{"compound": "HfZrTiS6", "space_group": "P3m1", "system": "+1.5% strain applied along the [11-20] axis", "method": "LDA", "remark": "doubtful: the cells may differ in a second way, such as a distortion that only some of them made, so their differences needn't come from the stated change", "computed minimum direct band gap [eV]": 0.305}